gaseous PF2Br, name: bromodifluorophosphine / binary-encounter-Bethe (BEB) theory on G0W0 levels//ωB97X-D3(BJ) (remark: this method missed its lab check) / maximum total electron-impact ionization cross section 8.96 Å²
gaseous RuMeF3, name: trifluoro(methyl)ruthenium / binary-encounter-Bethe (BEB) theory on G0W0 levels//ωB97X-D3(BJ) (remark: not checked against measurements; a ground state's spin is unsure) / maximum total electron-impact ionization cross section 11.8 Å² / electron energy at the ionization cross section maximum 98 eV
gaseous CFClBr, name: bromochlorofluoromethyl radical / binary-encounter-Bethe (BEB) theory on G0W0 levels//ωB97X-D3(BJ) (remark: this method missed its lab check) / maximum total electron-impact ionization cross section 9.99 Å²
gaseous Si(NMe2)(OMe)2, name: (dimethylamido)dimethoxosilicon / binary-encounter-Bethe (BEB) theory on Hartree-Fock orbitals with an ωB97M-V threshold (remark: this method missed its lab check) / maximum total electron-impact ionization cross section 18.7 Å²
gaseous CrO2F2, name: difluorodioxochromium / binary-encounter-Bethe (BEB) theory on G0W0 levels//ωB97X-D3(BJ) (remark: not checked against measurements) / maximum total electron-impact ionization cross section 8.21 Å² / electron energy at the ionization cross section maximum 114 eV
gaseous SiEt(NMe2)3, name: tris(dimethylamino)(ethyl)silane / binary-encounter-Bethe (BEB) theory on Hartree-Fock orbitals with an ωB97M-V threshold (remark: this method missed its lab check) / maximum total electron-impact ionization cross section 31.5 Å²
gaseous SiH3(NSi2H6), name: trisilylamine (TSA) / binary-encounter-Bethe (BEB) theory on Hartree-Fock orbitals with an ωB97M-V threshold (remark: this method missed its lab check) / maximum total electron-impact ionization cross section 13.8 Å²
gaseous Ge(NMe2), name: (dimethylamido)germanium / binary-encounter-Bethe (BEB) theory on Hartree-Fock orbitals with an ωB97M-V threshold (remark: this method missed its lab check) / maximum total electron-impact ionization cross section 11.8 Å²
gaseous SnMe4, name: tetramethyltin / binary-encounter-Bethe (BEB) theory on G0W0 levels//ωB97X-D3(BJ) (remark: this method missed its lab check) / maximum total electron-impact ionization cross section 17.5 Å²
gaseous Si(NH2)(NMe2)3, name: aminotris(dimethylamino)silane / binary-encounter-Bethe (BEB) theory on Hartree-Fock orbitals with an ωB97M-V threshold (remark: this method missed its lab check) / maximum total electron-impact ionization cross section 28.4 Å²
gaseous XeF, name: xenon monofluoride / binary-encounter-Bethe (BEB) theory on G0W0 levels//ωB97X-D3(BJ) (remark: this method missed its lab check) / maximum total electron-impact ionization cross section 5.99 Å²
gaseous P(O)H2, name: dihydridooxophosphorus / binary-encounter-Bethe (BEB) theory on Hartree-Fock orbitals with an ωB97M-V threshold (remark: this method missed its lab check) / maximum total electron-impact ionization cross section 5.15 Å²